Calculated properties

When LaNi2Al2 intermetallic in Fddd is calculated with r²SCAN, the imaginary part of the interband dielectric function at 0.5 eV is 107, the imaginary part of the interband dielectric function at 0.75 eV is 52, the imaginary part of the interband dielectric function at 1 eV is 30, the imaginary part of the interband dielectric function at 1.25 eV is 22, the imaginary part of the interband dielectric function at 1.5 eV is 17 and the imaginary part of the interband dielectric function at 2 eV is 13.